First-principles data

Crystal; Case; Method; Remark; Result
Si(100)-(2×1), with one Cl on each dimer atom; "etch step (*O)(*Si)(*SiCl)SiCl + Cl2(g) → (*O)(*Si)SiCl2 + *SiCl2 (Cl2 breaking the Si-Si dimer bond; O inserted in one of its back bonds), 1.18 nm² cell"; RPBE//r2SCAN+rVV10; "r2SCAN+rVV10 missed its lab check on barriers; a lower path may exist"; "Ea (from the adsorbed state) 1.06 eV; E(TS) − E(separated reactants) 1.18 eV; effective activation energy Ea,eff (greatest rise from any state to any later state) 1.18 eV"
4H-SiC(0001), with one H on each top Si atom; reaction Si-H* + SiMe3(NMe2) → Si-SiMe3* + HNMe2 (ligand exchange on a hydrogen-ended surface), surface supercell of 0.98 nm²; HSE06-D3(BJ)//r2SCAN+rVV10; "not checked against measurements; on the hexagonally stacked one of this polytype's two terraces"; "Ea from the adsorbed state 2.71 eV; apparent activation energy (TS relative to the separated reactants) 2.16 eV; barrier for the back reaction of the adsorbed products 1.99 eV; overall reaction barrier, maximum energy rise from any state to a subsequent state, including product desorption 2.71 eV"
α-cristobalite SiO2(101) with 4.9 F per nm²; ligand transfer F* + HI → I* + HF, which hands I to a top Si atom (originally bonded to 3 O and 1 F), 1.63 nm² cell; RPBE//r2SCAN+rVV10; r2SCAN+rVV10 missed its lab check on barriers; "Ea from the adsorbed state 1.91 eV; energy of the transition state relative to the isolated reactants 2.02 eV; ETS − E_products(ads) 1.19 eV; overall activation energy with desorption included, taken as the largest climb from any state to a later one 2.02 eV"
(2×1)-reconstructed Si0.5Ge0.5(100) with each dimer atom capped by one H; reaction aniline → NHPh* + H* (by N-H scission, opening one of the surface's Si-Ge bonds), supercell area of 1.22 nm²; HSE06-D3(BJ)//r2SCAN+rVV10; "r2SCAN+rVV10 missed its lab check on barriers; one random arrangement of the alloy"; "activation barrier relative to the adsorbed state 0.90 eV; apparent barrier (transition state vs. separated reactants) 0.39 eV"
clean (100) surface of TiN; "reaction Ru(chd)(CO)3 → C9H7O3Ru* + H* (by C-H scission, on the surface's metal atoms; Ru(chd)(CO)3 = tricarbonyl(1,3-cyclohexadiene)ruthenium), supercell area of 1.16 nm²"; optB88-vdW//r2SCAN+rVV10; "r2SCAN+rVV10 missed its lab check on barriers; a higher saddle may lie on the way"; "activation barrier relative to the adsorbed state 1.18 eV; apparent barrier (transition state vs. separated reactants) -0.16 eV"
hydroxylated monoclinic HfO2(-111), with 2.3 terminal OH and 2.3 bridging OH per nm²; reaction O-H* + SiMe3(NEt2) → O-SiMe3* + HNEt2 (first ligand exchange), 1.31 nm² cell; RPBE//r2SCAN+rVV10; "r2SCAN+rVV10 missed its lab check on barriers; a lower path may exist"; "Ea from the adsorbed state 1.30 eV; apparent activation energy (TS relative to the separated reactants) 1.82 eV; barrier for the back reaction of the adsorbed products 1.04 eV; overall reaction barrier, maximum energy rise from any state to a subsequent state, including product desorption 1.82 eV"
amorphous Al2O3 with 7.2 OH/nm²; "reaction C8H17S* + H* → OctSH at a full inhibitor layer of 1-octanethiol (bound by OctSH + OH* → C8H17S* + H2O; 4.5 per nm²), supercell area of 1.11 nm²"; optB88-vdW//r2SCAN+rVV10; "r2SCAN+rVV10 missed its lab check on layers' densities and losses; one patch of a glass that a learned potential made; the saddle may be that of another motion; the slab has a lower form"; Ea 1.15 eV
amorphous Si3N4 surface terminated with 4.3 NH2 and 4.3 NH per nm²; etch step (*N)3Si(NH2) + HF(g) → (*N)2SiF(NH2) + *NH (HF breaking the Si-N back bond), initial d(Si-N) = 1.73, 1.73, 1.79, 1.79 Å at the reacting Si, 1.79 Å bond broken, cell area 1.16 nm²; rev-vdW-DF2//r2SCAN+rVV10; "r2SCAN+rVV10 missed its lab check on barriers; its edge-sharing tetrahedra may be unusually reactive; one patch of a glass that a learned potential made; one site of one small amorphous model; the surface is metastable, as it has a lower form"; "Ea (from the adsorbed state) 0.61 eV; E(TS) − E(separated reactants) -0.11 eV; ΔE‡_rev 1.49 eV"
fluorinated monoclinic ZrO2(-111) surface at a F coverage of 18.0 nm⁻²; ligand transfer F* + HI → I* + HF, which hands I to a top Zr atom (originally bonded to 5 F and 3 O), cell area 1.33 nm²; HSE06-D3(BJ)//r2SCAN+rVV10; "r2SCAN+rVV10 missed its lab check on barriers; a lower path may exist; the starting site has a lower form; the surface is metastable, as it has a lower form"; "Ea from the adsorbed state 0.88 eV; energy of the transition state relative to the isolated reactants 0.41 eV; ETS − E_products(ads) 0.38 eV; overall activation energy with desorption included, taken as the largest climb from any state to a later one 0.88 eV"
clean GaN(11-20) surface; "reaction GeH4(g) → GeH3* + H* (dissociative adsorption; GeH3 goes to the Ga atom and H to the N atom) at two bonded surface atoms (bare Ga and bare N), simulation cell of area 1.14 nm²"; HSE06-D3(BJ)//r2SCAN+rVV10; r2SCAN+rVV10 missed its lab check on barriers; "activation energy Ea measured from the adsorbed state 0.75 eV; ΔE‡ relative to separated reactants 0.12 eV; ΔE‡_rev 2.01 eV; effective activation barrier E_eff (maximum height of any state above any preceding state) 0.75 eV"
bare copper(111); reaction HfCp(NMe2)3 → Hf(C5H5)(NMe2)2* + NMe2* (HfCp(NMe2)3 = (cyclopentadienyl)tris(dimethylamido)hafnium), supercell area of 0.88 nm²; r2SCAN+rVV10; "this method missed its lab check on barriers; crowded by its periodic images"; "activation barrier relative to the adsorbed state 0.59 eV; apparent barrier (transition state vs. separated reactants) -0.77 eV"
unpassivated, adsorbate-free Ge(001) surface, 2×1; reaction SiH2Cl2(g) → SiHCl2* + H* (dissociative adsorption) at neighbouring atoms of two dimers in one row (bare Ge and bare Ge), surface supercell of 2.56 nm²; RPBE//r2SCAN+rVV10; r2SCAN+rVV10 missed its lab check on barriers; "Ea from the adsorbed state 0.28 eV; apparent activation energy (TS relative to the separated reactants) 0.68 eV; backward reaction barrier 1.23 eV; ΔE‡_overall, largest rise from any state to a subsequent one 0.68 eV"
bare tungsten(110); "reaction nPrCOOH → C4H7O* + O* + H* (in which further bonds part too; nPrCOOH = butanoic acid), supercell area of 1.13 nm²"; r2SCAN+rVV10; "this method missed its lab check on barriers; the adsorbed molecule has a nearly broken bond"; activation barrier relative to the adsorbed state 0.61 eV